First-principles data

With HSE06 on r2SCAN geometries, we obtain for an O atom (bonded to 3 Ga; 3.38 Å from the defect) at an O vacancy (charge 0; the missing O was bonded to 1 In, 1 Ga and 2 Zn; nearest metals Zn at 1.8 Å, Ga at 1.9 Å, In at 2.0 Å, Zn at 2.5 Å and Zn at 3.7 Å) in a-InGaZnO₄ cooled at a rate of 270 × 10¹² K/s (remark: such values missed their lab check; a learned potential made the glass) a C_Q(¹⁷O) of 4.97 MHz.